Calculated properties

* diffusion of the pair of substitutional Al and a vacancy on Si sites along the (110) twin boundary in MnP-type NiSi: RPBE (remark: not checked against measurements) E_seg relative to the same defect in bulk NiSi (negative = bound) -0.83 eV